LiMg2 (P63/mmc, No. 194), ε_[0001] = -1%, uniaxial by DFT-PBE => volume per atom 21.5 Å³ per atom